| formula | system | theory | remark | non-dissociative adsorption energy (negative if bound) [eV] |
|---|---|---|---|---|
| β-Si₃N₄(0001) with surface group densities of 6.0 nm⁻² (OH) and 6.0 nm⁻² (NH) | tris(acetylacetonato)ruthenium adsorbed, lateral cell area: 1.50 nm² | rev-vdW-DF2//r2SCAN+rVV10 | not checked against measurements; a lower, reacted state exists; the slab has a lower form | -0.79 |
| methylated amorphous SiO2 (a model of SiOCH), with 2.8 Si-CH3 and 1.4 OH per nm², carrying the product of O-H* + Mo(NtBu)2(NMe2)2 → O-Mo(NtBu)2(NMe2)* + HNMe2 | H2 adsorbed, lateral cell area: 1.45 nm² | rev-vdW-DF2//r2SCAN+rVV10 | not checked against measurements; one patch of a glass that a learned potential made; the reference surface relaxed to a lower form; the slab may have a lower form | -0.06 |
| (0001) surface of ruthenium with all fcc hollow sites occupied by hydrogen atoms | MoO2Cl2 adsorbed, lateral cell area: 1.01 nm² | RPBE//r2SCAN+rVV10 | not checked against measurements | 0.27 |
| clean (110) surface of tungsten | H2O adsorbed on a full inhibitor layer of hexanethiol (bound by HexSH → C6H13S* + ½ H2; 6.1 per nm²), lateral cell area: 1.48 nm² | rev-vdW-DF2//r2SCAN+rVV10 | r2SCAN+rVV10 missed its lab check on layers' densities and losses; includes a rearrangement of the surface; the reference surface relaxed to a lower form | -0.07 |